gadolinium oxyhydroxide (GdO(OH)) (P2₁/m) by r²SCAN => electron mass (along b) 0.52 m_e, electron mass (at 11° from a) 0.69 m_e, electron mass (at 11° from the normal to the ab plane) 0.80 m_e
W5RhIr4 (P4/mmm) by r²SCAN => interband ε2 (0.5 eV) 14, interband ε2 (0.75 eV) 14, interband ε2 (1 eV) 24, interband ε2 (1.25 eV) 26, interband ε2 (1.5 eV) 30, interband ε2 (2 eV) 31